Computed values

At the DFT-r2SCAN level, a (10$\bar{1}$0) slab of TlHf$_2$C MAX phase (11.5 Å thick) shows a mean distance to the nearest neighbour of 2.444 Å, a distance between the film's outermost nuclei of 10.74 Å and a shortest distance between two atoms of 2.164 Å.
At the DFT-PBEsol level, a (100) slab of orthorhombic ZrSbSe [#71] (3.8 Å thick) shows a mean distance to the nearest neighbour of 2.608 Å, a distance between the film's outermost nuclei of 2.942 Å and a shortest distance between two atoms of 2.513 Å.
At the DFT-r2SCAN level, a (110) slab of D4-ordered AgSbTe$_2$ (9.0 Å thick) shows a surface energy of 0.2 J/m².
At the DFT-PBEsol level, a copper-on-manganese substitution in tetragonal FeMnBaAs$_2$ [#119] (substitution level 1/5) (remark: doubtful) shows a substitution energy of 0.3 eV.
According to DFT-HSE06, a neutral Ca-on-Sn antisite in Ca4SnP [P4/mmm] (24-atom cell, from the pure elements) (remark: doubtful: it includes the strain energy of another functional's geometry) has a formation energy of 5.6 eV.
According to PET-MAD-S 1.6 (machine-learned potential), a neutral aluminum-on-arsenic antisite (site 1 of 5) in triclinic Al$_2$Ga$_5$As$_5$Sb$_2$ [#1] (vs. pure elements, 28 atoms/cell) has a formation energy of 2.4 eV.
According to PET-OMat-S (machine-learned potential), tetragonal In$_3$Ag$_2$ [#127] has a volume of 24 Å³ per atom.
At the OFR2 level, a lead-on-tin substitution in alpha-SnO [#129] (substitution level 1/16) shows a density of states within about 0.4 eV of the Fermi level of 0.046 states/eV per atom.
According to vdW-DF-C09, the (110) surface of KSrBr3 [Cmcm] (12.6 Å film) has an ionization energy of 6.3 eV.
According to HSE12s, monoclinic InTl$_2$Fr [#11] has a density of states within about 0.4 eV of the Fermi level of 0.437 states/eV per atom.
According to optPBE-vdW, tetragonal ordered Mg$_{0.2}$Cd$_{0.8}$O [#87] has a density of states within about 0.4 eV of the Fermi level of 0.193 states/eV per atom.
According to TM, cubic Al$_4$CdMnO$_8$ [#216] has an electron effective mass of 0.33 electron masses.
According to DFT-r2SCAN, a (10$\bar{1}$1) slab of hexagonal Hf$_2$S [#194] (11.2 Å thick) has a density of states within about 0.2 eV of the Fermi level of 0.572 states/eV per atom.
According to DFT-PBEsol, a vanadium-on-manganese substitution in tetragonal In$_2$Cu$_4$MnTi [#123] (substitution level 1/4) has a lattice constant a of 4.363 Å, a lattice constant c of 6.068 Å, a mean distance from the doped site to its 8 nearest neighbours of 2.658 Å and a change in volume per atom of 0.067 %.
At the DFT-PBEsol level, a lead-on-aluminum substitution in D0c AlPt$_3$ (substitution level 1/8) shows a density of states within about 0.4 eV of the Fermi level of 0.544 states/eV per atom.
At the DFT-r2SCAN level, a (100) slab of orthorhombic Fe$_5$B$_2$ [#65] (5.8 Å thick) shows a density of states within about 0.2 eV of the Fermi level of 0.607 states/eV per atom, a spin polarisation near the Fermi level of -39.68 % and a largest spin moment on one atom of 3.228 μB.
Experiment gives ZnO (wurtzite, P63mc) a band gap of 3.2 eV. According to DFT-HSE06, rock-salt ZnO has a theoretical widest gap near the Fermi level of 2.701 eV and a theoretical gap between filled and empty levels of 2.701 eV.
At the r2SCAN+SOC level, a (110) slab of monoclinic LaAsP [#14] (10.1 Å thick) (remark: doubtful: it includes the strain energy of another functional's geometry) shows a surface energy of 1.1 J/m².
According to DD-RSH-CAM, a sulfur-on-oxygen substitution (site 1 of 4) in monoclinic NiMgP$_2$O$_7$ [#5] (substitution level 1/21) has a theoretical widest gap near the Fermi level of 7.739 eV, a theoretical gap between filled and empty levels of 7.739 eV, a net spin moment of the cell of 6 μB and a largest spin moment on one atom of 1.859 μB.
At the PET-OMAD-S (machine-learned potential) level, Sn substituting for Al (site 2 of 5) in In2Al5As7 [Cm] (1 in 15) shows a substitution energy of 0.9 eV.
According to DFT-PBEsol, a neutral gallium vacancy (site 2 of 2) in tetragonal Ga$_2$NiRh$_4$Mn [#123] (vs. pure elements, 32 atoms/cell) has a formation energy of 3.8 eV.
According to PBEsol0, a sulfur-on-oxygen substitution (2-fold site) in orthorhombic PbUO$_4$ [#57] (6.25% S-doped) has a theoretical widest gap near the Fermi level of 3.639 eV and a theoretical gap between filled and empty levels of 3.639 eV.
According to DFT-PBEsol, Zr6SnBi2 [P-62m] has a lowest optical phonon at the zone centre (negative if imaginary) of 63.62 cm⁻¹.
According to DFT-PBEsol, cubic ordered Mo$_{0.25}$W$_{0.75}$ [#225] has a volume of 16 Å³ per atom.